Formula  Symmetry  System  Method  E_form [eV atom⁻¹]
Mo2Ni2Cu2AlIr  Pmmm  1 + 1 superlattice  DFT (PBEsol)  0.03
MgCdTe2  P-4m2  -  DFT (PBEsol)  -0.60
CsRbSe  P4/mmm  superlattice period 2 + 2  DFT (PBEsol)  -1.07
AuCu3-type ThSn3  Pm-3m  -  r2SCAN meta-GGA  -0.42